Computed values

## CuInSnSe4 in Imma
optB88-vdW results
calculated electronic band gap: 0.00 eV
experimental value: CuInSnSe4 (tetragonal): band gap 0.71 eV

## ScNi4Au in F-43m, #216
MACE-MPA-0 (machine-learned potential) results
compression modulus: 159 GPa

## Ga8Te4SeS3 in Pm, #6, bismuth incorporated on the tellurium sublattice (BiTe) (site 4 of 4), 1 out of 8
PBEsol+D3(BJ) results
calculated highest occupied to lowest unoccupied eigenvalue gap: 0.000 eV

## PdAu9Ag2 in P4/mmm, #123, neutral silver vacancy (VAg), simulation box of 24 atoms
LDA results
electronic DOS in a window of about ±0.4 eV centered on the Fermi energy: 0.314 states/eV per atom

## NiPt5Al2 in I4/mmm, #139
r2SCAN results
magnetic moment: 0.15 μB per atom

## tetragonal barium tungstate, iron incorporated on the tungsten sublattice (FeW), 1 out of 4
r²SCAN+rVV10 results
net spin magnetic moment per cell: 2 μ_B
largest single-site spin moment (m_max): 1.351 μ_B

## Sc2ZrCo3 in P4/mmm, #123
PBEsol results
remark: without LO-TO splitting
highest phonon wavenumber at q = 0 (without LO–TO splitting): 299 cm⁻¹

## TiSn3S7Se in R3m, As substituting for S (site 3 of 3), 1 in 14
r2SCAN results
lattice parameter along the a axis: 7.539 angstrom
unit cell dimension c: 17.32 angstrom
⟨d⟩ from the doped site to its 3 NNs: 2.674 angstrom
relative change in volume per atom: 1.424 %

## Mg3Au2Zn4 in C2/m, #12, lithium incorporated on the zinc sublattice (LiZn) (next to 2 Au, 6 Mg and 2 Zn), 1 out of 16
vdW-DF3-opt1 results
electronic DOS in a window of about ±0.4 eV centered on the Fermi energy: 0.307 states/eV per atom

## α-uranium(VI) oxide in P-3m1, #164, (10-10) facet, 13.0 Å thick film
PBEsol+U results
IP: 7.33 eV

## Rh3Mg2In in P4/mmm
HSEsol results
volume per atom: 14.9 Å^3/atom

## Zr5TaRu8Ga2 in P2/m, #10
PET-OMat-S (machine-learned potential) results
formation energy: -0.61 eV per atom

## LaCu4Al in Cmmm, #65
r2SCAN results
volume per atom: 16.2 Å^3/atom

## Nb4GeC2Sb in P-6m2, #187, (11-20) facet, 6.5 Å thick film
PBEsol results
E_vac − EF: 4.07 eV

## HfTi4Se8Te2 in P-3m1, Zr substituting for Ti (site 1 of 2), 1 in 12
r²SCAN+rVV10 results
electronic DOS in a window of about ±0.4 eV centered on the Fermi energy: 0.358 states/eV per atom

## Sn2PtS6 in C2/m
GAM results
remark: doubtful
me*: 0.52 m₀

## Sc3Ru2Cu in P4/mmm, (110) surface, 4.5 Å film
PBEsol results
γ_surf: 1.80 J/m2

## MgSc4AgZn2 in R-3m, #166, (11-20) facet, 4.8 Å thick film
r²SCAN+SOC results
E_vac − EF: 3.84 eV

## Hf2NbAl in Cmcm, #63
r2SCAN results
volume per atom: 19.3 Å^3/atom

## Ca2TiPd3Sb4 in P-4m2, #115, neutral antimony-on-palladium antisite defect (SbPd) (4-fold site), vs. pure elements, 30 atoms/cell
PET-OMat-S (machine-learned potential) results
E_form: 1.87 eV

## L10 NbIr, beryllium incorporated on the iridium sublattice (BeIr), 1 out of 16
PBEsol results
substitutional energy: 1.22 eV

## U2RhC2 in I4/mmm, #139
optB86b-vdW results
electronic DOS in a window of about ±0.2 eV centered on the Fermi energy: 1.624 states/eV per atom
spin polarization around the Fermi energy: 54.68 %
largest single-site spin moment (m_max): 0.823 μ_B

## Sc5Si2Sb in Fmmm, Hf substituting for Sc (9-fold site), 1 in 20
r2SCAN results
substitutional energy: 0.40 eV

## Y4GaTeSe2 in P2/m, #10, neutral selenium-on-gallium antisite defect (SeGa), vs. pure elements, 32 atoms/cell
HSE06 results
remark: doubtful: it includes the strain energy of another functional's geometry
E_form: -2.54 eV